Formula; Space group; Case; Method; Remark; Result
Li2SnN2; P-3m1; (11-20) surface, 8.1 Å film; r2SCAN; -; surface energy γ 1.61 J/m2
ScAlSe3; P3m1; sheet, 1 layer; r2SCAN+D3(BJ); doubtful; electron affinity (EA) 3.00 eV
Ge2SiC3; Cm; (010) surface, 6.4 Å film; SCAN; -; computed E_g 0.37 eV
trigonal MgCd₃Zn₄O₈; P3m1; neutral oxygen vacancy (VO) (site 5 of 8), 48-atom supercell, referenced to the pure elements; PBE; -; ΔE_f 3.25 eV
In2Ga2Se3S; -; sheet; PBEsol; -; "mean nearest-neighbour distance 2.511 Å; vertical distance between the top and bottom atoms 5.142 Å; lattice parameter along the a axis 3.819 Å; length of lattice vector b 6.610 Å; mean nearest-neighbour (NN) distance of sulfur for a coordination number of 3 2.404 Å; mean nearest-neighbour (NN) distance of selenium for a coordination number of 3 2.568 Å"
FeCu; P4/mmm; -; PBE; doubtful: the cell and its end members may not have kept one structure; enthalpy of mixing ΔH_mix with respect to pure Fm-3m copper and Fm-3m iron 61.98 meV/atom
B2NP; P3m1; -; HSE06@PBE; -; computed direct band gap 1.827 eV
HfPtSeSTe2; -; sheet; PBE; -; mixing energy relative to isostructural HfPtS₂Te₂ and HfPtSe₂Te₂ sheets -22.09 meV/atom
V2W3; C2/m; (110) surface, 8.2 Å film; PBEsol; -; "mean nearest-neighbour distance 2.516 Å; distance between the top and bottom atomic planes of the slab 6.988 Å; shortest interatomic contact 2.418 Å"
L12 TiAl3; Pm-3m; -; MACE-MPA-0 (machine-learned potential); doubtful: the cell and its end members may not have kept one structure; enthalpy of mixing ΔH_mix with respect to pure Fm-3m aluminum and Fm-3m titanium -401.5 meV/atom
orthorhombic CoNiSi₂(0 1 0) slab; Pmc2₁; thickness t = 17.3 Å; PBEsol; -; "mean nearest-neighbour distance 2.242 Å; distance between the top and bottom atomic planes of the slab 16.31 Å; shortest interatomic contact 2.190 Å"
monoclinic LaYO₃; C2/m; -; PBEsol; -; mean nearest-neighbour (NN) distance of lanthanum for a coordination number of 7 2.466 Å
trigonal Si₂CGe(11-20) slab; P3m1; thickness t = 6.9 Å; PBEsol; -; electron affinity (EA) 4.50 eV
rhombohedral In₂SeS; R3m; sheet, 3 monolayers; PBE+D3(BJ); -; cleavage energy 0.31 J/m2
Cu2FeSnS4; Fmm2; -; PBEsol; -; "lattice parameter along the a axis 7.606 Å; length of lattice vector b 7.607 Å; cell length c 10.50 Å"
3R-MoS2; R3m; sheet, 3 layers; LDA; -; computed direct band gap 1.667 eV
monoclinic Y₂TaNbO₈; C2; -; PBEsol; -; V/N 12.1 Å^3/atom
GaAlNAs; P3m1; -; LDA; -; electronic density of states near the Fermi level (within about 0.2 eV) 0.149 states/eV per atom
rhombohedral GaS; R-3m; sheet, 2 monolayers; r2SCAN+rVV10; -; electron affinity (EA) 3.75 eV
RuVO4; Cmmm; -; PBE; -; computed E_g 0.00 eV
rock-salt GdSb(0 0 1) slab; -; thickness t = 9.2 Å; LDA; doubtful; "electronic density of states near the Fermi level (within about 0.2 eV) 0.248 states/eV per atom; spin polarization ratio near the Fermi energy -25.96 %"
GaAl4As5; I-4; -; GFN1-xTB (tight binding); -; V/N 22.1 Å^3/atom
tetragonal LiAlS₂; I-42d; -; PET-OMAD-S (machine-learned potential); -; "shear modulus (VRH average) 21.50 GPa; VRH-averaged elastic modulus E 55.79 GPa; elastic tensor component C11 66.05 GPa; elastic tensor component C12 29.23 GPa; elastic tensor component C13 39.82 GPa; elastic tensor component C33 64.24 GPa"
monoclinic RuNi₃N(0 1 0) slab; C2/m; thickness t = 8.9 Å; PBE; -; computed E_g 0.00 eV